At the r2SCAN meta-GGA level, Cd2HgSe2S (space group P3m1) shows a shear modulus (Hill average) of 15.13 GPa, a Young's modulus (Hill average) of 41.49 GPa, an elastic constant C11 of 78.97 GPa, an elastic constant C12 of 43.24 GPa, an elastic constant C13 of 38.53 GPa and an elastic constant C33 of 84.59 GPa.